{"formula": "interstitial H in amorphous InGaZnO4 (cooled at 3 K/ps)", "case": "mean over O sites bonded to 1 In + 2 Ga", "xc": "DFT (r2SCAN)", "remark": "a learned potential made the glass; not checked against measurements", "energy relative to the average O site (charge +1) [eV]": 0.08}